freestanding Al2O3 thin film with (100) surfaces and 8 cation layers derived from the bulk θ structure (C2/m), indexed on a 11.8 × 2.9 × 5.6 Å cell, bare
functional: r2SCAN on r2SCAN+rVV10 geometries
remark: not checked against measurements
surface energy σ (mean of both faces): 0.8 J m⁻²
energy relative to the bulk α (corundum, R-3c) phase: 155.8 meV per cation
energy of the crystal that it was cut from relative to the bulk α (corundum, R-3c) phase: 54.6 meV per cation
magnitude of the vacuum-level offset between the two faces: 0.00 eV